{"formula": "rutile MgF2", "sg": "P42/mnm", "case": "interstitial As", "xc": "DD-RSH-CAM", "remark": "a lower state may be missing; the host's gap may be too wide; this method missed its lab check", "transition level above valence band (0/-1) [eV]": 10.30, "transition level below conduction band (0/-1) [eV]": 3.90, "transition level above valence band (-1/-2) [eV]": 11.33, "transition level below conduction band (-1/-2) [eV]": 2.88, "transition level above valence band (-2/-3) [eV]": 11.98, "transition level below conduction band (-2/-3) [eV]": 2.23}
{"formula": "polar orthorhombic (Pca21) Hf0.5Zr0.5O2 with Sc on 6.25% of the cation sites and compensating vacancies on 1.56% of the O sites", "case": "(001) film at +3% biaxial strain, one quasi-random Hf15Zr15Sc2O63 cell, uniform polarization reversal through the tetragonal structure", "xc": "r2SCAN+rVV10", "remark": "not checked against measurements; the tetragonal structure is no minimum here, so the path may pass by others", "energy of the reversed state relative to the start, with the dopants left in place [meV per formula unit]": 7.0, "spontaneous polarization (half the charge switched along c) [μC/cm²]": 38.5}
{"formula": "otherwise H-covered Si(001)-2×1 under −1.5% in-plane strain", "case": "reaction Cl* + H* → HCl(g) (recombinative desorption; both atoms leave one Si atom) with both atoms from the first of two neighbouring top atoms that aren't dimerised (SiH-Cl and SiH-H), 2.29 nm² cell", "xc": "ωB97M-V//r2SCAN+rVV10", "remark": "r2SCAN+rVV10 missed its lab check on barriers", "activation barrier [eV]": 2.93, "reverse barrier (from the adsorbed products) [eV]": 0.62}
{"formula": "CCCHCHCHCHCO* on Cu(111)", "xc": "r2SCAN+rVV10//rev-vdW-DF2", "remark": "the same calculation in rev-vdW-DF2 missed its lab check", "formation energy (against CH4(g), H2O(g) and H2(g)) [eV]": 11.58}
{"formula": "elementary step Mo(NH)Br* → MoBr* + NH* on the Mo/N termination of β-Mo2N(001)", "xc": "RPBE//rev-vdW-DF2", "remark": "this method puts whole depositions too far uphill", "reaction energy (each species adsorbed separately) [eV]": 0.45}
{"formula": "amorphous oxide of Ga and Zn in the atomic ratio 1:1", "case": "Ga atom (bonded to 4 O; 3.01 Å from the defect) at an O vacancy holding two H (charge 0; as two H on metals; the missing O was bonded to 2 Ga and 1 Zn; nearest metals Ga at 1.8 Å, Zn at 1.9 Å, Ga at 2.2 Å, Zn at 3.2 Å and Ga at 3.2 Å)", "xc": "r2SCAN meta-GGA", "remark": "not checked against measurements; a learned potential made the glass; with the core hole its sign may differ", "initial-state Ga 1s binding-energy shift (relative to its element's mean in the defect-free film) [eV]": 0.07, "initial-state Ga 1s binding-energy shift (relative to the same atom without the defect) [eV]": -0.12}
{"formula": "Co(0001) (clean surface)", "case": "Hf atom (in Cl3Hf; bonded to 3 Cl, and to 2 Co of the surface) of the adsorbed product of the step HfCl4 → HfCl3* + Cl*, coverage 1.19 per nm²", "xc": "r2SCAN ΔSCF on r2SCAN+rVV10 geometries", "remark": "not checked against measurements; the product may have lower forms; less sure for a transition metal in a compound", "core-level Hf 4f7/2 binding-energy shift (relative to Hf bonded to 4 Cl in gaseous HfCl4, after adding the adsorbate-free surface's work function) [eV]": -3.48, "initial-state part of the Hf 4f7/2 shift (relative to Hf bonded to 4 Cl in gaseous HfCl4, after adding the adsorbate-free surface's work function) [eV]": -0.57, "final-state (screening) part of the Hf 4f7/2 shift (relative to Hf bonded to 4 Cl in gaseous HfCl4, after adding the adsorbate-free surface's work function) [eV]": -2.91}
{"formula": "HO2⁻-driven oxidation in aqueous medium of the Ge–Si bond in a cluster mimicking SiGe beneath a native oxide film (Ge(OSiH3)3-SiH3)", "case": "3 further explicit waters, etchant at 1 mol/L, multistep oxidation", "xc": "ωB97M-V/SMD//B3LYP-D4", "remark": "this method missed its lab check", "Gibbs energy of the reactant complex relative to the separated reactants (25 °C) [kJ/mol]": 20.1, "Gibbs energy of the first intermediate relative to the separated reactants (adduct, 25 °C) [kJ/mol]": -14.0, "Gibbs energy of the second transition state relative to the separated reactants (Si-O forms and Ge-O breaks, 25 °C) [kJ/mol]": 11.9, "Gibbs energy of the second intermediate relative to the separated reactants (with the bond whole, 25 °C) [kJ/mol]": -3.5, "Gibbs energy of the third intermediate relative to the separated reactants (with the bond broken and nothing in its place, 25 °C) [kJ/mol]": -76.1, "Gibbs energy of the fourth transition state relative to the separated reactants (Ge-O forms and O-O breaks, 25 °C) [kJ/mol]": -24.4}
{"formula": "the first transition state in the aqueous cleavage of the Si-O bond of Si(OH)3-OSi(OH)3 (a cluster model of SiO2) by H2F3⁻", "case": "3 further explicit waters, etchant at 1 mol/L, associative path; at this point: Si-F forms", "xc": "B3LYP-D4/C-PCM", "Si-O distance (bond to the leaving group) [Å]": 1.654, "magnitude of the imaginary frequency [cm-1]": 136, "Si-F distance (forming bond) [Å]": 2.168, "angle between the forming bond and the bond to the leaving group [degrees]": 178}
{"formula": "O vacancy close to the Si(001)/HfO2 interface", "case": "2.6 Å into the amorphous HfO2 from interface 2, the lower (001) face of Si against HfO2, at a site bonded to 3 Hf", "xc": "r2SCAN meta-GGA", "remark": "one site in one model; shallow levels aren't counted; a lower structure may be missing", "stable charge across the gap of Si [e]": 2}
{"formula": "bare monoclinic HfO2(001)", "case": "ordered monolayer of the carboxylic acid C19H38O2 (R-COOH → RCOO* + H*, R = octadecyl, H* on a surface anion), 2.53 molecules per nm², 2 per cell", "xc": "optB88-vdW on rev-vdW-DF2 geometries", "remark": "not checked against measurements; includes a rearrangement of the surface", "reaction energy per molecule (from the uncoated surface and the gas, negative if favourable) [eV]": -4.57}
{"formula": "H_i in a-In-Zn-O (In:Zn = 1:1)", "xc": "HISS", "remark": "a learned potential made the glass; not checked against measurements; some of its traps are shallow in r2SCAN, and may ionise in a larger cell", "standard deviation over sites of the transition level (+1/-1) [eV]": 0.27, "standard deviation over sites of the transition level (+1/-1, after any downhill hop at each charge) [eV]": 0.26, "standard deviation over sites of the transition level (+1/-1, counting only the hydride at -1) [eV]": 0.25}
{"formula": "β-phase Si3N4(0001) with surface group densities of 6.0 nm⁻² (NH2) and 6.0 nm⁻² (NH)", "case": "reaction N-TaCl4* + NH3 → N-TaCl3(NH2)* + HCl (co-reactant's ligand exchange; following N-H* + TaCl5 → N-TaCl4* + HCl; the grafted Ta is bonded to one N of the surface; one surface proton has also moved), 1.50 nm² cell", "xc": "r2SCAN+rVV10", "remark": "the saddle may be that of another motion", "zero-point correction to the activation barrier (from the adsorbed state) [eV]": -0.01, "zero-point correction to the transition-state energy (relative to the separated reactants) [eV]": 0.10}
{"formula": "first-formed intermediate of the aqueous etch step in which H2O, with the help of NH3, breaks the Si-N bond of SiF3-NHSiH3 (a cluster representing silicon nitride)", "case": "3 further explicit waters, etchant at 1 mol/L, associative path; at this point: adduct", "xc": "B3LYP-D4/C-PCM", "Si-N distance (bond to the leaving group) [Å]": 1.707, "Si-O distance (new bond) [Å]": 1.872, "angle between the new bond and the bond to the leaving group [degrees]": 92}
{"formula": "Ce-substituted Pbca Hf0.5Zr0.5O2 (antipolar orthorhombic), Ce/(all cations) = 6.25%", "case": "clamped to the polar phase's (001) plane at +2% biaxial strain, in its own lowest orientation, one quasi-random Hf15Zr15Ce2O64 cell", "xc": "r2SCAN+rVV10", "effective coordination number of Ce": 6.8, "mean bond length of Ce [Å]": 2.277, "effective coordination number of Hf": 6.8, "mean bond length of Hf [Å]": 2.152, "effective coordination number of Zr": 6.8, "mean bond length of Zr [Å]": 2.165}
{"formula": "the reaction Ta(HBr)NBr4* → TaNBr4* + HBr* on N-terminated ε-TaN(10-11)", "xc": "RPBE//rev-vdW-DF2", "remark": "this method puts whole depositions too far uphill", "reaction energy (each species adsorbed separately) [eV]": -1.68}
{"formula": "ordinary oxygen site in the vicinity of the interface of amorphous Al2O3 on amorphous In3GaZn2O8", "case": "1.4 Å into the amorphous In3GaZn2O8 from interface 2, total charge +1, reaction: O-H → H on another O, sought towards the channel's middle", "xc": "HSE06 hybrid DFT", "remark": "one path at one site in one model; an end point may not be fully relaxed; may include a change elsewhere in the stack; not checked against measurements", "forward barrier [eV]": 0.11, "reverse barrier [eV]": 0.76, "reaction energy (final less initial state) [eV]": -0.65}
{"formula": "C15 LaIr2", "case": "r2SCAN structure", "xc": "LAK + Boltzmann transport with a constant mean free path", "remark": "the same calculation in r2SCAN missed its lab check", "apparent carrier density from the size of the mean Hall coefficient at 295 K [×10²² cm⁻³]": 1.02, "Hall mobility at 295 K per nm of mean free path [cm²/(V s)]": 1.88}
{"formula": "bare W(110) slab", "case": "reaction LaCp3 → C15H14La* + H* (by C-H scission; LaCp3 = tris(cyclopentadienyl)lanthanum), 1.13 nm² cell, gas at 10 Pa", "xc": "transition-state theory on r2SCAN+rVV10", "remark": "this method missed its lab check on sticking probabilities; crowded by its periodic images; the adsorbed molecule has a nearly broken bond", "log10 of the net rate per site in s⁻¹, ignoring competing reactions (150 °C)": 4.1, "log10 of the net rate per site in s⁻¹, ignoring competing reactions (250 °C)": 4.1, "log10 of the net rate per site in s⁻¹, ignoring competing reactions (350 °C)": 4.1, "log10 of the net rate per site in s⁻¹, ignoring competing reactions (450 °C)": 4.0}
{"formula": "gaseous MoFCl4", "case": "name: tetrachlorofluoromolybdenum", "xc": "ωB97X-D3(BJ)", "lowest Hirshfeld spin population on one Cl atom": 0.04, "highest Hirshfeld spin population on one Cl atom": 0.08}
{"formula": "C2 adsorbate on the Si termination of TiSi(210) (axis convention b < c < a)", "xc": "rev-vdW-DF2", "remark": "this method missed its lab check", "formation energy (against CH4(g) and H2(g)) [eV]": 3.48}
{"formula": "splitting of the germanium model compound GeHF2-GeH3 at the Ge-Ge bond by the HF2⁻ anion in water", "case": "3 further explicit waters, etchant at 1 mol/L, an alternative to the lowest path found, associative path", "xc": "ωB97M-V/C-PCM//B3LYP-D4", "remark": "this method missed its lab check; rough, as a constrained structure stands in for a saddle; ωB97M-V's barriers for Ge and SiGe are far above those from measured etch rates", "Gibbs energy barrier at 25 °C (largest rise from the reactants or any minimum reached first) [kJ/mol]": 139.0}
{"formula": "amorphous In-Ga-Zn-O (In:Ga:Zn = 4:1:1)", "case": "In atom (bonded to 6 O; 3.89 Å from the defect) at interstitial H (charge -1; as a hydroxyl; nearest metals Zn at 2.5 Å, In at 2.8 Å, In at 2.8 Å, Ga at 3.0 Å and Ga at 3.1 Å)", "xc": "r2SCAN meta-GGA", "remark": "such values missed their lab check, which had only other elements; a learned potential made the glass; it may ionize in a larger cell; metals trap two of the electrons, and in HSE06 such forms are almost never as stable as charge +1", "quadrupole coupling C_Q of ¹¹⁵In [MHz]": 164, "field-gradient asymmetry η": 0.77}
{"formula": "gas-phase reaction P(NHMe)3 → P(NHMe)2 + NHMe", "xc": "a collision-limit estimate on CCSD(T)//PBE0-D3(BJ)", "remark": "not checked against measurements", "log10 of an upper bound on the high-pressure rate constant in s⁻¹ (200 °C)": -15.7, "log10 of an upper bound on the high-pressure rate constant in s⁻¹ (300 °C)": -9.5, "log10 of an upper bound on the high-pressure rate constant in s⁻¹ (400 °C)": -5.2}
{"formula": "amorphous InGaZnO4 (cooled at 270 K/ps)", "case": "O atom (bonded to 2 Ga and 1 Zn; 2.97 Å from the defect) at an O vacancy holding two H (charge +2; as one H on metal and a hydroxyl; the missing O was bonded to 2 In and 2 Ga; nearest metals Ga at 1.8 Å, In at 2.0 Å, Ga at 2.4 Å, In at 2.6 Å and In at 3.7 Å)", "xc": "r2SCAN meta-GGA", "remark": "such values missed their lab check; a learned potential made the glass", "quadrupole coupling C_Q of ¹⁷O [MHz]": 5.08, "field-gradient asymmetry η": 0.84}
{"formula": "amorphous SiO2 with 4.1 OH per 100 Å² of surface", "case": "reaction O-H* + AlCl3 → O-AlCl2* + HCl at a full inhibitor layer of (dimethylamino)trimethylsilane (bound by SiMe3(NMe2) + H* → SiC3H9* + C2H7N; 2.8 per nm²), 1.45 nm² cell, gas at 10 Pa", "xc": "transition-state theory on HSE06-D3(BJ)//r2SCAN+rVV10", "remark": "not checked against measurements; one patch of a glass that a learned potential made; the slab has a lower form; with estimated vibrations", "log10 of the net rate per site in s⁻¹, ignoring competing reactions (150 °C)": -6.0, "log10 of the net rate per site in s⁻¹, ignoring competing reactions (250 °C)": -5.0, "log10 of the net rate per site in s⁻¹, ignoring competing reactions (350 °C)": -4.2}
{"formula": "the gas-phase reaction Te(OtBu)2 + NH3 → Te(NH2)(OtBu) + tBuOH", "xc": "r2SCAN-D4//PBE0-D3(BJ)", "remark": "not checked against measurements; the barrier from the reactants' complex may be much higher", "activation enthalpy at 298 K (one step, from separated reactants) [kJ/mol]": 74.9}
{"formula": "the reaction CH3NCH2* → CH3NCH* + H* on Mo(321)", "xc": "RPBE//rev-vdW-DF2", "activation barrier from the adsorbed reactant [eV]": 0.46, "energy of the transition state relative to the gas-phase reactant [eV]": -1.25}
{"formula": "the reaction CCHCHCCCHO* + O* → CCHCHCCCO* + OH* on Ir(211)", "xc": "rev-vdW-DF2", "remark": "this method missed its lab check", "activation barrier from the separately adsorbed reactants [eV]": 1.66}
{"formula": "molybdenum disilicide", "sg": "I4/mmm, tetragonal", "case": "copper atom occupying a molybdenum lattice site", "xc": "optB86b-vdW on r2SCAN geometries", "remark": "not checked against measurements; may not be converged with the cell's size", "solution energy (against bulk Cu and bulk Mo) [eV]": 3.13}
{"formula": "one Ir atom on free-standing pristine monolayer 1T-HfS2", "xc": "HSE06+rVV10 on r2SCAN+rVV10 geometries", "remark": "the same calculation in r2SCAN+rVV10 missed its lab check", "binding energy (at its deepest site, against the free atom, positive if bound) [eV]": 4.78}
{"formula": "cadmium(II) sulfide", "sg": "P6_3mc, hexagonal", "case": "four-layer ABC-stacked (cubic) inclusion on (0001), both faces together", "xc": "HSE06 on r2SCAN geometries", "step in an electron's potential energy across the fault (going towards the cation face) [eV]": -0.164}